DFT results

Ba2Mg4In3Ga [C222], Sn substituting for In (5-fold site), 1 in 9 / SevenNet-0 (machine-learned potential) / substitution energy: -0.6 eV
Ti2AlC MAX phase [P63/mmc], Ge substituting for C, 1 in 8 / DFT (LDA) (remark: doubtful: it includes the strain energy of another functional's geometry) / substitution energy: 3.9 eV
niobium trisulfide-I, bismuth-for-niobium substitution (site 1 of 2), 1 in 8 / r2SCAN+rVV10 / substitution energy: 3.6 eV
CaPt4Si2 [P42/mnm], Na substituting for Ca, 1 in 4 / DFT-r2SCAN / substitution energy: 1.6 eV